With r²SCAN, we obtain for an O atom (bonded to 3 In and 1 Zn; 3.98 Å from the defect) at an O vacancy holding two H (charge 0; as two H on metals; the missing O was bonded to 2 In and 1 Ga; nearest metals Ga at 1.7 Å, In at 2.0 Å, In at 2.4 Å, Ga at 3.3 Å and Zn at 3.8 Å) in amorphous InGaZnO4 with a low mass density of 4.75 g cm⁻³ (remark: such values missed their lab check; a learned potential made the glass) a quadrupole coupling C_Q of ¹⁷O of 0.81 MHz and a field-gradient asymmetry η of 0.67.